DFT results

According to r2SCAN, Reuss's bound at 300 K, Ba1 In1 O3 in Pm-3m, cubic has a bulk modulus (Reuss bound) at room temperature calculated with r²SCAN of 107.6 GPa.
At the r2SCAN, Reuss's bound at 300 K level, B3 O6 Tb1 in Pca2<sub>1</sub>, orthorhombic shows a bulk modulus (Reuss bound) at room temperature calculated with r²SCAN of 143.8 GPa.
According to r2SCAN, Reuss's bound at 300 K, Ca1 Hg1 O2 in R-3m, rhombohedral has a bulk modulus (Reuss bound) at room temperature calculated with r²SCAN of 65.6 GPa.
According to r2SCAN, Reuss's bound at 300 K, LiCu3 in Pm-3m has a bulk modulus (Reuss bound) at room temperature calculated with r²SCAN of 98.9 GPa.
At the r2SCAN, Reuss's bound at 300 K level, Al5 Mn7 Ni4 in P4mm, tetragonal shows a bulk modulus (Reuss bound) at room temperature calculated with r²SCAN of 83.1 GPa.
According to r2SCAN, Reuss's bound at 300 K, Cu1 La1 O8 W2 in P-1, triclinic has a bulk modulus (Reuss bound) at room temperature calculated with r²SCAN of 83.1 GPa.
According to r2SCAN, Reuss's bound at 300 K, indium beta-alumina (InAl<sub>11</sub>O<sub>17</sub>) has a bulk modulus (Reuss bound) at room temperature calculated with r²SCAN of 162.7 GPa.
According to r2SCAN, Reuss's bound at 300 K, B2 Mg1 O6 Ti1 in R-3, rhombohedral has a bulk modulus (Reuss bound) at room temperature calculated with r²SCAN of 143.7 GPa.
At the r2SCAN, Reuss's bound at 300 K level, Ga12 Pt1 Tb4 in Im-3m, cubic shows a bulk modulus (Reuss bound) at room temperature calculated with r²SCAN of 84.5 GPa.
According to r2SCAN, Reuss's bound at 300 K, C2 Co1 Y1 in Amm2, orthorhombic has a bulk modulus (Reuss bound) at room temperature calculated with r²SCAN of 162.0 GPa.
According to r2SCAN, Reuss's bound at 300 K, NiAs-type MnSe has a bulk modulus (Reuss bound) at room temperature calculated with r²SCAN of 66.6 GPa.
At the r2SCAN, Reuss's bound at 300 K level, SmScO3 in Pnma shows a bulk modulus (Reuss bound) at room temperature calculated with r²SCAN of 169.6 GPa.